Formula & Symmetry & Case & Theory & Remark & Result \\
\hline
HfZrTiS6 & P3m1 & -1.5% uniaxial strain along [11-20] & rVV10 & - & lattice constant a 3.609 Å; lattice constant c 17.42 Å; density 4.349 g/cm³; mean distance to the nearest neighbour 2.528 Å; shortest distance from Ti to its first shell of neighbours 2.474 Å; longest distance from Ti to its first shell of neighbours 2.493 Å \\
Sc$_{2}$CuPd & Fm-3m & - & GGA-PBEsol & - & phonon-limited resistivity at 300 K 17.1 μΩ cm \\
Zr$_{2}$NbIr & Ama2 & - & GGA-PBEsol & without LO-TO splitting & highest zone-center phonon 272 cm⁻¹ \\
HfGeN$_{2}$O & I4mm & - & r²SCAN & - & electron effective mass 0.20 electron masses \\
Cs$_{2}$CaCdBr$_{6}$ & Fm-3m & - & PET-MAD-S 1.6 (machine-learned potential) & - & volume 35.5 Å³ per atom \\
RbLiZnTe$_{2}$ & P3m1 & - & SevenNet-l3i5 (machine-learned potential) & - & formation energy -0.84 eV per atom \\
RuW2N3 & R32 & - & OFR2 & - & theoretical band gap 0.00 eV \\
VRuNi$_{2}$ & P4/mmm & - & RPA@r2SCAN & - & formation energy -0.18 eV per atom \\